| formula | space group | functional | remark | E_surf [J/m2] |
|---|---|---|---|---|
| (11-3)-oriented Cd3NiCr8S16 surface | Cc, No. 9 | DFT-r2SCAN | may be polar | 0.8 |
| (103)-oriented Al2SiSe surface | I-42d, No. 122 | DFT-r2SCAN | - | 0.9 |